Within DFT-r2SCAN, the complex formed by a germanium-on-lanthanum substitution and an oxygen vacancy defect in A-La2O3 (charge +3, on the O site with 6 La at 2.73 Å and the O site with 4 La at 2.37 to 2.45 Å, atom: Ge with 4 O at 1.78 to 1.80 Å, part of the defect) is found to have a ground-state partial charge on germanium from Bader analysis of 2.37 e.

A gold-on-germanium substitution in rutile GeO2 (charge +1, atom: Ge with 6 O at 1.85 to 1.90 Å, 3.5 Å from the defect) was studied in DFT-r2SCAN, where its ground-state partial charge on germanium from Bader analysis equals 2.59 e and its defect-induced change in the Bader charge on germanium equals 0.01 e.

Within r²SCAN on r²SCAN+rVV10 geometries, a surface Ge atom (bonded to Cl and 2 Si, and to O of the adsorbate; 2.1 Å below the adsorbate-free surface's top heavy atom) beside reacted RuO4 (split into O2Ru (on Ge and Si), O (on Ge and Si) and O (on Si)) on Cl-terminated Si0.5Ge0.5(100)-(2×1) (one Cl per dimer atom) (adsorbed at a surface density of 0.82 × 10¹⁴ per cm²) (remark: one random arrangement of the alloy; other products may be lower) is found to have a Bader effective charge of germanium in the ground state of 0.77 e and a final-state Bader charge of Ge, including the core-hole charge of 0.48 e.

Within r²SCAN on r²SCAN+rVV10 geometries, a surface Ge atom (bonded to 3 Ge, and to F of the adsorbate; 0.6 Å below the adsorbate-free surface's top heavy atom) beside reacted SF4 (split into F2S (on Ge) and 2 × F (on Ge)) on unpassivated germanium (100) in the p(2×2) tilted-dimer structure (adsorbed at a surface density of 0.78 × 10¹⁴ per cm²) (remark: other products may be lower) is found to have a Bader effective charge of germanium in the ground state of 0.67 e and a final-state Bader charge of Ge, including the core-hole charge of 0.47 e.

Ge_Ni substitutional defect in amorphous Ni55W45 (average over sites) was studied in DFT-r2SCAN (remark: a learned potential made the glass), where its Bader charge of Ge equals -0.27 e, its Bader volume of Ge equals 13.5 Å3, its Ge magmom equals 0 Bohr magnetons and its distance between Ge and the closest atom equals 2.32 Å.

Within DFT-r2SCAN, (100) cleavage with Ge replacing Cu atoms at the fracture plane in Cu [Fm-3m] (Ge coverage 3.92 atoms nm⁻² or 1 per 4 primitive 1×1 cells of the plane, no net cell charge, cut through a 1.79 Å interlayer gap, Ge embedded in the bulk before separation) is found to have a Bader charge on Ge of -0.01 e and a nearest Ge–Cu separation of 2.527 Å.

a single Ge interstitial in H-free a-SiOC containing 9% C (q = +2, average of the lowest-energy sites of the cells) was studied in DFT-r2SCAN (remark: the glass is a bond-switching model), where its Bader charge of Ge equals 1.44 e and its spin moment of the whole cell (N↑ − N↓) equals 0.0 Bohr magnetons.